DFT results

cubic Mo3Si (Pm-3n), Co_Mo center, chemical-potential range limited by precipitation of the pure elements or by vacancies forming spontaneously, without other compounds as competing phases; PBEsol on r²SCAN geometries (remark: not checked against measurements); dissolution energy of Co from bulk Co (Mo-rich) 1.11 eV; dissolution energy of Co from bulk Co (Si-rich) 0.62 eV
interstitial H in amorphous In-Nb oxide (In:Nb = 5:1), charge +1, as a hydroxyl whose O is bonded to In at 2.20 Å, In at 2.22 Å, In at 2.29 Å, with the next O 1.54 Å from H; r2SCAN meta-GGA (remark: a learned potential made the glass; this method's wavenumbers just missed their lab check); calculated harmonic O-H stretch frequency 2723 cm^-1; d_O-H 1.014 angstrom; Bader charge of H 0.62 e
hydroxylated α-cristobalite SiO2(101) (single silanols, 4.9 OH/nm²), reaction O-SiMeCl2* + NH3 → O-SiMeCl(NH2)* + HCl (co-reactant's ligand exchange; following O-H* + SiMeCl3 → O-SiMeCl2* + HCl; the grafted Si is bonded to one O of the surface), in-plane supercell area of 1.63 nm²; HSE06-D3(BJ)//r²SCAN+rVV10 with a ωB97M-V cluster correction (remark: not checked against measurements); reactant adsorption energy (negative if bound) -0.66 eV; net energy change from isolated reactants to isolated products 0.18 eV; reaction energy ΔE_r before product desorption, referenced to the separated reactants -0.21 eV; volatile by-product desorption energy 0.39 eV
baddeleyite-type HfO2, nearest-neighbor W_Hf–H_i pair, N↑ − N↓ equivalent to 1 μB at q = +2 and 2 μB at q = +1, higher-lying local minimum at q = +1; HSE06 hybrid DFT (remark: the pair isn't bound at some charges; such energies were too low in their lab check); vertical emission energy for recombination of a conduction band electron with the defect in charge state +2 1.44 eV; vertical electron photoionization energy of the defect in charge state +1 3.40 eV